With LAK + Boltzmann transport with a constant mean free path, we obtain for NiPdGe in P4/nmm (r2SCAN structure) (remark: the same calculation in r2SCAN missed its lab check; the mean Hall coefficient's sign depends on the scattering that is assumed) a normal Hall coefficient at 295 K (low field along a, negative for n-type conduction) of -7.43 ×10⁻¹⁰ m³/C, a low-field ordinary Hall coefficient R<sub>H</sub> at 295 K for B ∥ c of -3.17 ×10⁻¹⁰ m³/C and a low-field ordinary Hall constant at 295 K, averaged over field directions (positive if hole-like) of -6.01 ×10⁻¹⁰ m³/C.
With LAK on r²SCAN geometries, we obtain for an O atom (bonded to 2 In, 1 Ga and 1 Zn; 2.96 Å from the defect) at an O vacancy (charge 0; the missing O was bonded to 3 In and 1 Zn; nearest metals In at 1.8 Å, In at 2.0 Å, Zn at 2.1 Å, In at 2.6 Å and Ga at 3.3 Å) in amorphous multicomponent oxide with In, Ga and Zn cations in a mole ratio of 2:1:1 (remark: such values missed their lab check; a learned potential made the glass) an oxygen-17 quadrupolar coupling C_Q of -5.54 MHz.
With r²SCAN+rVV10//rev-vdW-DF2, we obtain for ring-opening reaction of cyclo[CCCHCH(O)CHCH]* to adsorbed CCHCH(O)CHCHC over Ru(10-15) (remark: the same calculation in rev-vdW-DF2 missed its lab check) an activation barrier relative to the adsorbed reactant of 0.81 eV.
With B2GP-PLYP-D3(BJ)//ωB97X-D3(BJ), we obtain for the gas-phase dissociative electron attachment e⁻ + HfMeCl2 → HfCl2⁻ + CH3 (remark: not checked against measurements) a thermodynamic threshold energy at 0 K of 1.76 eV.
Calculations on one Au atom on free-standing monolayer h-BN with a six-atom hole (one ring) whose 6 rim atoms each carry one H with RPBE on r²SCAN+rVV10 geometries (remark: the same calculation in r2SCAN+rVV10 missed its lab check) yield an E<sub>ads</sub> at the most favorable site, referenced to the isolated atom, positive for binding of -0.06 eV, an E<sub>TS</sub> − E<sub>free</sub> atom for penetration through the sheet of 0.81 eV, a ΔE at the most stable site, relative to an adatom on the defect-free sheet of -0.13 eV and an energy difference between the penetration transition state and an adatom on the pristine sheet, positive if the transition state is higher of 0.62 eV.
With harmonic transition-state theory on optB88-vdW//rev-vdW-DF2, we obtain for the elementary step Al(CH<sub>3</sub>)Cl* → Al(CH<sub>3</sub>)* + Cl* at the Al/Rh-terminated (110) surface of RhAl (remark: the same calculation in rev-vdW-DF2 missed its lab check on barriers) a log10 of the forward rate constant in s⁻¹ at 200 °C of 11.5, a log10 of the forward rate constant in s⁻¹ at 300 °C of 11.7, a log10 of the forward rate constant in s⁻¹ at 400 °C of 11.8 and a log10 of the reverse reaction rate per site in s⁻¹ at unit coverages and 300 °C of 11.5.
With HSE06-D3(BJ)//r²SCAN+rVV10, we obtain for a neutral Ge atom on Si's site in Si(001) surface with a 2×1 surface unit cell and Cl termination (periodic surface cell, 2.36 nm²) (remark: r2SCAN+rVV10 missed its lab check) a segregation energy from the ninth to the top atomic layer, negative if favourable of 0.31 eV, a segregation energy from the ninth to the second atomic layer, negative if favourable of -0.03 eV, an E<sub>seg</sub>(9→3), inter-row site, negative = favourable of -0.03 eV, a segregation energy from the ninth to the third atomic layer (under a dimer row), negative if favourable of 0.03 eV, a segregation energy from the ninth to the fourth atomic layer (between the dimer rows), negative if favourable of -0.03 eV and a segregation energy from the ninth to the fourth atomic layer (under a dimer row), negative if favourable of 0.04 eV.
With PBE0-D3(BJ), we obtain for gaseous NbCl4(OH) a d<sub>min</sub>(Nb-Cl), central atom to ligand of 2.272 Å, a longest Nb–Cl distance from central atom to ligand of 2.342 Å, a r(Nb-O) between the central atom and the ligand of 1.861 Å, a q<sub>IAO</sub> of the central Nb of 1.44 e and a central-atom Nb charge from Bader charge analysis of 2.56 e.
With rev-vdW-DF2, we obtain for I2 on Si-terminated tetragonal MoSi<sub>2</sub>(112) a ZPE change on adsorption of 0.01 eV, a net charge of the adsorbed species by Bader analysis of -0.40 e, a ΔWF on adsorption, 1.24 nm² per adsorbate of 1.03 eV and a top harmonic vibrational frequency of the adsorbed species of 131 cm-1.
With r²SCAN on r²SCAN+rVV10 geometries, we obtain for the 180° domain boundary on (10-10) in wurtzite Al<sub>0.833</sub>Mg<sub>0.083</sub>Zr<sub>0.083</sub>N (IDB*-type inversion domain wall (zigzag), one random occupation of a 216-site cell) (remark: not checked against measurements; the path didn't fully converge) a mean E<sub>b</sub> for domain wall motion by one step, wall kept flat of 352 mJ/m².
Calculations on interstitial silicon in TiSi in No. 62 with r2SCAN (remark: not checked against measurements) yield a ΔV<sub>m</sub> along a of 3.0 Å³, a ν<sub>0</sub> (Vineyard), a-axis hop of 4.4 THz and an absolute value of the saddle-point imaginary phonon frequency for diffusion along a of 2.0 THz.
Calculations on the reaction Mo(cht)(CO)3 → Mo(cht)(CO)2* + CO (Mo(cht)(CO)3 = tricarbonyl(cycloheptatriene)molybdenum) at a full inhibitor layer of bis(dimethylamino)dimethylsilane (bound by SiMe2(NMe2)2 + H* → SiC4H12N* + C2H7N; 2.1 per nm²), less one molecule per cell, on a-SiO<sub>2</sub> slab with 4.1 surface OH per nm² (lateral cell area 1.45 nm², under 10 Pa of gas) with transition-state theory on HSE06-D3(BJ)//r²SCAN+rVV10 (remark: not checked against measurements; a lower path may exist; an unconfirmed saddle; one patch of a glass that a learned potential made; the reference layer relaxed to a lower form; the slab has a lower form; with estimated vibrations) yield an Arrhenius activation energy at 250 °C, relative to the adsorbed state of 1.76 eV, a log10 of the surface reaction rate constant relative to the adsorbed state, k in s⁻¹, T = 250 °C of -4.1, a log10 of the back-reaction rate constant in s⁻¹ at 250 °C of 9.5 and a lg of the reactive collision probability at the surface at 250 °C of -15.8.